Li4GeRuO6 (C2); r2SCAN meta-GGA; mean Bader charge (Li) 0.90 e; mean Bader charge (Ge) 2.47 e; mean Bader charge (Ru) 1.80 e; mean Bader charge (O) -1.31 e
Na2Pd(NO2)4 (Pna21); r2SCAN meta-GGA; mean Bader charge (Na) 0.91 e; mean Bader charge (Pd) 0.86 e; mean Bader charge (N) 0.49 e; mean Bader charge (O) -0.58 e
PrZn3P3 (P63/mmc); r2SCAN meta-GGA; mean Bader charge (Pr) 1.72 e; mean Bader charge (Zn) 0.66 e; mean Bader charge (P) -1.23 e
Li2MgTl (Fm-3m, No. 225); r2SCAN meta-GGA; mean Bader charge (Li) 0.84 e; mean Bader charge (Mg) 0.91 e; mean Bader charge (Tl) -2.59 e
Ca3Mn2V3O12 (Ia-3d); r2SCAN+U; mean Bader charge (Ca) 1.63 e; mean Bader charge (Mn) 1.63 e; mean Bader charge (V) 2.19 e; mean Bader charge (O) -1.23 e
RbPaAs2O6 (R-3, No. 148); r2SCAN meta-GGA; mean Bader charge (Rb) 0.87 e; mean Bader charge (Pa) 3.08 e; mean Bader charge (As) 1.75 e; mean Bader charge (O) -1.24 e
C20H19F (P-1, No. 2); r2SCAN+rVV10; mean Bader charge (C) 0.01 e; mean Bader charge (H) 0.03 e; mean Bader charge (F) -0.70 e
SrAlO(BO3) (Pccn); r2SCAN meta-GGA; mean Bader charge (Sr) 1.67 e; mean Bader charge (Al) 2.56 e; mean Bader charge (B) 2.42 e; mean Bader charge (O) -1.66 e
MoTe2O7 (P21/c); r2SCAN meta-GGA; mean Bader charge (Mo) 2.78 e; mean Bader charge (Te) 2.50 e; mean Bader charge (O) -1.11 e
Li3Sc2VO6 (P-1, No. 2); r2SCAN+U; mean Bader charge (Li) 0.90 e; mean Bader charge (Sc) 2.03 e; mean Bader charge (V) 1.88 e; mean Bader charge (O) -1.44 e
Sr2Zn2Sb3 (C2/m); r2SCAN+rVV10; mean Bader charge (Sr) 1.40 e; mean Bader charge (Zn) 0.28 e; mean Bader charge (Sb) -1.12 e
Cu2Ga2SeS3 (C2, No. 5); r2SCAN meta-GGA; mean Bader charge (Cu) 0.51 e; mean Bader charge (Ga) 1.24 e; mean Bader charge (Se) -0.75 e; mean Bader charge (S) -0.91 e
V5Mo2Al2 (P-1, No. 2); r2SCAN meta-GGA; mean Bader charge (V) 0.37 e; mean Bader charge (Mo) -0.83 e; mean Bader charge (Al) -0.10 e
RbLi(NH2)2 (Pnma); r2SCAN+rVV10; mean Bader charge (Rb) 0.83 e; mean Bader charge (Li) 0.88 e; mean Bader charge (N) -1.43 e; mean Bader charge (H) 0.29 e
VMnRh4Ga2 (P4/mmm, No. 123); r2SCAN meta-GGA; mean Bader charge (V) 1.25 e; mean Bader charge (Mn) 0.86 e; mean Bader charge (Rh) -0.78 e; mean Bader charge (Ga) 0.51 e
KPbVO4 (Pnma); r2SCAN meta-GGA; mean Bader charge (K) 0.86 e; mean Bader charge (Pb) 1.47 e; mean Bader charge (V) 2.21 e; mean Bader charge (O) -1.14 e
CuMnP2O7 (C2, No. 5); r2SCAN+U; mean Bader charge (Cu) 1.30 e; mean Bader charge (Mn) 1.64 e; mean Bader charge (P) 3.90 e; mean Bader charge (O) -1.53 e
Mg2VRh3 (Cmmm, No. 65); r2SCAN meta-GGA; mean Bader charge (Mg) 1.59 e; mean Bader charge (V) 1.24 e; mean Bader charge (Rh) -1.47 e
Sc3Sn2 (P4/mbm, No. 127); r2SCAN meta-GGA; mean Bader charge (Sc) 1.30 e; mean Bader charge (Sn) -1.95 e
CaPdGe3 (P2/m, No. 10); r2SCAN meta-GGA; mean Bader charge (Ca) 1.42 e; mean Bader charge (Pd) -0.82 e; mean Bader charge (Ge) -0.20 e
MgIn2Al (P4mm, No. 99); r2SCAN meta-GGA; mean Bader charge (Mg) 1.44 e; mean Bader charge (In) -0.35 e; mean Bader charge (Al) -0.75 e
La6Ir2PtAu3 (C2/m); r2SCAN meta-GGA; mean Bader charge (La) 1.50 e; mean Bader charge (Ir) -1.85 e; mean Bader charge (Pt) -1.63 e; mean Bader charge (Au) -1.23 e
KYZnTe3 (Cmcm, No. 63); r2SCAN+rVV10; mean Bader charge (K) 0.82 e; mean Bader charge (Y) 1.87 e; mean Bader charge (Zn) 0.51 e; mean Bader charge (Te) -1.07 e
CsS3 (P-1, No. 2); r2SCAN+rVV10; mean Bader charge (Cs) 0.82 e; mean Bader charge (S) -0.27 e